- In2ZrBr6 in Fm-3m: rev-vdW-DF2 (remark: the crystal is unstable) energy to give off solid Br 1.49 eV per Br atom
- PdSe2Br6 in P-1, no. 2: optB86b-vdW (remark: the crystal is unstable) energy to give off solid Br 0.00 eV per Br atom
- vacancy-ordered double perovskite PdCs2Br6: optB86b-vdW energy to give off solid Br 0.48 eV per Br atom
- Cs3Bi2Br9 in P-3m1: r2SCAN+rVV10 energy to give off solid Br 1.20 eV per Br atom, mass that the first step gives off as Br 15.6 %
- Sn3MgBr8 in R-3m, no. 166: r2SCAN+rVV10 (remark: the crystal is unstable) energy to give off solid Br 1.12 eV per Br atom
- RhTe6Br3 in R-3c: r2SCAN+D4 energy to give off solid Br 0.67 eV per Br atom, mass that the first step gives off as Br 21.6 %
- BiSr2Ba2Br5 in Immm, no. 71: r2SCAN+rVV10 (remark: the crystal is unstable) energy to give off solid Br 2.83 eV per Br atom
- BiCa4Br5 in Cmmm, no. 65: r2SCAN+rVV10 (remark: the crystal is unstable) energy to give off solid Br 3.35 eV per Br atom
- Rb2NiMnBr6 in P4/mbm, species: Br: r2SCAN+U+rVV10 energy to give off solid Br 1.04 eV per Br atom, mass that the first step gives off as Br 20.9 %
- PdCsBr3 in Pm-3m, no. 221: optB86b-vdW energy to give off solid Br 0.63 eV per Br atom